First-principles data

| Crystal | Symmetry | System | Method | Remark | Result |
|---|---|---|---|---|---|
| Ba3SrS2H4 | Cm | - | DFT-PBEsol | - | polycrystalline P-wave velocity 4.115 km/s; polycrystalline shear wave velocity 2.326 km/s; ΘD (elastic) 267.8 K |
| Cu1 Fe2 Hf2 | C2/c | - | PET-OMat-S (machine-learned potential) | - | heat of formation -0.14 eV/atom |
| Mo2CoB2 | Immm | (100) surface, 11.0 Å film | DFT-r2SCAN | - | ⟨dNN⟩ 2.056 angstrom; film thickness (nucleus to nucleus) 9.336 angstrom; minimum interatomic distance 1.827 angstrom |
| Al2 Cu2 Ni1 Pt1 Ti2 | P-4m2 | W substitutional on Ti, substitution level 1/8 | DFT-HSE06 | - | electronic DOS in a window of about ±0.4 eV centered on the Fermi energy 0.208 states/eV per atom |
| Au5 Ga1 Sc6 | C2/m | neutral N in an interstitial position, supercell of 36 atoms | r2SCAN+SOC | - | electronic DOS in a window of about ±0.4 eV centered on the Fermi energy 0.606 states/eV per atom |
| Br6 Cs1 Mn2 Rb1 | P-6m2 | - | SOGGA | not the ground state | magnetic moment per atom 1.00 μ_B/atom |
| Cr1 Hf2 N3 | Immm | (001) slab, 9.2 Å thin film | DFT-PBEsol | - | surface formation energy 2.95 J m⁻² |
| Ca3 Mn1 O6 Zn1 | R-3c | Co substitutional on Zn, substitution level 1/4 | r2SCAN+rVV10 | not the ground state | net μ_spin per cell 15 Bohr magnetons; maximum local spin moment 2.645 Bohr magnetons |
| Pb2CoWO6 | C2/m | Cr substituting for Co, 1 in 4 | SOGGA | not the ground state | calculated widest gap in the density of states around EF 0.320 eV; calculated highest occupied to lowest unoccupied eigenvalue gap 0.000 eV |
| CaY2ZrP4 | P2/m | Ti substituting for Y (site 2 of 2), 1 in 8 | DFT-r2SCAN | - | cell parameter a 6.761 angstrom; cell length b 3.913 angstrom; cell parameter along the c axis 6.860 angstrom; mean dopant-site bond length (CN = 6) 2.595 angstrom; per-atom volume change ΔV/V0 -2.381 % |
| C1 N3 Sc8 | R-3m | Hf substitutional on Sc (next to 3 N), substitution level 1/16 | mBEEF | - | electronic DOS in a window of about ±0.4 eV centered on the Fermi energy 0.579 states/eV per atom |
| BaCuSbSe3 | P21/m | (010) surface, 4.1 Å film | DFT-HSE06 | - | VBM depth below vacuum 4.84 eV |